First-principles data

formula  space group  system  functional  remark  result  observed
SnS2  P-6m2  -  evGW@r²SCAN  doubtful  extinction coefficient at 589 nm 0.084  -
Sr2Zn3Al5  P-4m2  (110) in-plane biaxial strain of +3%, no out-of-plane cell relaxation  r2SCAN meta-GGA  doubtful  density of states within about 0.2 eV of the Fermi level 0.349 states/eV per atom  -
Rh3Ag2  R-3m  -  DFT (PBEsol)  -  calculated band gap 0.00 eV  -
ordered MoPtS2.5Te1.5  P3m1  -  DFT-LDA  -  density of states within about 0.4 eV of the Fermi level 0.461 states/eV per atom  -
Bi2Si3O9  P6_3/m  at p = 8 GPa  DFT (PBEsol)  -  mean electron effective mass 1.11 m_e  -
Pb4N2Se  Cmcm  -  PET-OMat-S (machine-learned potential)  -  formation energy 0.29 eV/atom  -
C8H2F4O4  C2/m  at p = 4.5 GPa  r²SCAN+D3(BJ)  -  volume 9.7 Å³/atom  -
C13H10N4O5  C2  at p = 1 GPa  r²SCAN+D3(BJ)-ATM  doubtful  hole mass (harmonic mean over directions) 3.020 m_e  -
NbRu2Al3  P4/mmm  +2.25% shear deformation between [001] and [100]  PET-OMat-S (machine-learned potential)  -  energy relative to the unstrained cell 2.475 meV/atom; shear stress 2.413 GPa  -
GaBN2  P3m1  -  PBEsol+SOC  -  hole mass (harmonic mean over directions) 0.697 m_e  -
Cr6InP  Pm-3  at the lattice parameters of Cr6AlP  r2SCAN meta-GGA  -  density of states within about 0.2 eV of the Fermi level 0.678 states/eV per atom; shear modulus (Hill average) 139.3 GPa; Young's modulus (Hill average) 362.6 GPa; elastic constant C11 516.7 GPa; elastic constant C12 198.6 GPa; elastic constant C44 127.4 GPa  -
TiGeO4  I-4  +1.5% biaxial strain in the (001) plane  r2SCAN meta-GGA  -  volume 21.0 Å³/atom  -
PdNi2  P-3m1  +1.5% (0001) biaxial strain  DFT (PBEsol)  -  volume 12.2 Å³/atom  -
CuMg5  P4/mmm  -  r²SCAN+SOC  doubtful: it includes the strain energy of another functional's geometry  formation energy -0.01 eV/atom  -
Ta2O5  C2/m  +2.4% uniaxial deformation along [100]  r2SCAN meta-GGA  -  lattice constant a 8.632 Å; lattice constant b 6.714 Å; lattice constant c 5.768 Å; density 5.855 g/cm³; mean distance to the nearest neighbour 1.877 Å; shortest distance from Ta to its first shell of neighbours 1.856 Å  unstrained Ta2O5 (phase not stated): density 8.24 g/cm³
TiVRh  P2/c  at p = 20 GPa  r2SCAN meta-GGA  -  volume 13.1 Å³/atom  -
Cs2SeS2  Cmc2_1  -  SevenNet-0 (machine-learned potential)  -  shear modulus (Hill average) 3.86 GPa; Young's modulus (Hill average) 10.17 GPa; Poisson's ratio (Hill average) 0.318; longitudinal speed of sound in a polycrystal 2.011 km/s; transverse speed of sound in a polycrystal 1.039 km/s; elastic Debye temperature 103.0 K  -
Ga2Al4P3Sb3  P-4m2  -3.6% (001) biaxial strain  DFT (PBEsol)  -  volume 23.4 Å³/atom  -
Fe3Pb4  C2/m  -  r2SCAN meta-GGA  -  calculated band gap 0.00 eV  -
Tl3SO3F3  R3  -  r2SCAN meta-GGA  -  hole mass (harmonic mean over directions) 2.134 m_e; median energy of the optical transitions 6.786 eV  -
AuLi4  I4/m  -  SevenNet-l3i5 (machine-learned potential)  -  shear modulus (Hill average) 8.86 GPa; Young's modulus (Hill average) 23.86 GPa; elastic constant C11 37.29 GPa; elastic constant C12 16.53 GPa; elastic constant C13 21.23 GPa; elastic constant C33 43.16 GPa  -
CaIrGa6  P4/mmm  -  r2SCAN meta-GGA  -  volume 18.7 Å³/atom  -
Ni7Cu2  C2/m  -  HSE06 hybrid DFT  doubtful: the cell isn't fully relaxed  formation energy -0.02 eV/atom  -
NbHfCN  R3m  -  DFT (PBEsol)  -  density of states within about 0.2 eV of the Fermi level 0.324 states/eV per atom; mean Fermi velocity 6.817 10⁵ m/s  -